Calculated properties

Task: estimate the DFT-PBEsol result for IrPt in R-3m (on the lattice of IrCo).
Answer: near-Fermi-level density of states (DOS, window half-width ≈ 0.4 eV) 0.920 states/eV per atom

Task: estimate the DFT-PBEsol result for ordered W₀.₃₇₅Mo₀.₆₂₅N in P3̄m1 ((0001) plane strained biaxially by -3%, remaining dimensions unchanged).
Answer: near-Fermi-level density of states (DOS, window half-width ≈ 0.4 eV) 0.353 states/eV per atom, strain energy 56.58 meV per atom and half-trace of the in-plane stress tensor (compression negative) -31.75 GPa

Q: What does optB88-vdW give for CrB2 in P63/mmc (at 8 GPa)?
A: The near-Fermi-level density of states (DOS, window half-width ≈ 0.4 eV) is 0.357 states/eV per atom.

Q: What does DFT-PBEsol give for MnRu₃O₈ in C2/m ((001) plane strained biaxially by +3%)?
A: The near-Fermi-level density of states (DOS, window half-width ≈ 0.4 eV) is 0.603 states/eV per atom, the spin polarization around the Fermi energy is 3.24 % and the maximum site-projected spin moment is 2.581 μB.

Q: What does DFT-PBEsol give for Co₇Mo₃Ti₃ in R3m ((112̄0) plane strained biaxially by +0.75%)?
A: The near-Fermi-level density of states (DOS, window half-width ≈ 0.4 eV) is 1.226 states/eV per atom, the strain energy is 1.786 meV per atom and the half-trace of the in-plane stress tensor (compression negative) is 3.400 GPa.

Q: What does DFT-r2SCAN give for Mo₂W₂TaC₅ in P3m1 (P3m1-type order, 17% pairs of dissimilar atoms)?
A: The near-Fermi-level density of states (DOS, window half-width ≈ 0.4 eV) is 0.276 states/eV per atom and the ΔE relative to the P3m1 ordered structure (7% unlike pairs) is 0.107 meV per atom.

Q: What does vdW-DF-cx give for Ba3Mo2O7 in I4/mmm?
A: The near-Fermi-level density of states (DOS, window half-width ≈ 0.4 eV) is 0.379 states/eV per atom.

Q: What does AM05 give for stannite-type SnFeCu₂Se₄?
A: The near-Fermi-level density of states (DOS, window half-width ≈ 0.4 eV) is 0.431 states/eV per atom and the maximum site-projected spin moment is 3.127 μB.

Q: What does DFT-PBE give for PbSiGe₂ in P3m1?
A: The near-Fermi-level density of states (DOS, window half-width ≈ 0.4 eV) is 0.179 states/eV per atom.

Q: What does GFN1-xTB (tight binding) give for TiWS₄ in Imma (at 5 GPa)?
A: The near-Fermi-level density of states (DOS, window half-width ≈ 0.4 eV) is 0.836 states/eV per atom.

Task: estimate the DFT (LDA) result for Nb₂S₂TeSe in R3m.
Answer: near-Fermi-level density of states (DOS, window half-width ≈ 0.4 eV) 0.753 states/eV per atom

Q: What does DFT (LDA) give for Ge₃Si₅C₅Sn₃ in P3m1?
A: The near-Fermi-level density of states (DOS, window half-width ≈ 0.4 eV) is 0.164 states/eV per atom.

Task: estimate the DFT-PBE result for MoTiN₂ in P6̄m2 (P6̄m2-type order, 6% pairs of dissimilar atoms).
Answer: near-Fermi-level density of states (DOS, window half-width ≈ 0.4 eV) 0.473 states/eV per atom and ΔE relative to the P6̄m2 ordered structure (12% unlike pairs) 6.777 meV per atom

Task: estimate the DFT-PBE result for Al₁₂MoWTi₂ in I4/mmm (at 6 GPa).
Answer: near-Fermi-level density of states (DOS, window half-width ≈ 0.4 eV) 0.314 states/eV per atom

Q: What does optB86b-vdW give for ordered PdTe₀.₅Se₁.₅ in Pc?
A: The near-Fermi-level density of states (DOS, window half-width ≈ 0.4 eV) is 0.580 states/eV per atom.

Task: estimate the r²SCAN+rVV10 result for Ga₅BN₄P₂ in P3m1 (lattice fixed to that of Ga₅BN₄As₂).
Answer: near-Fermi-level density of states (DOS, window half-width ≈ 0.4 eV) 0.042 states/eV per atom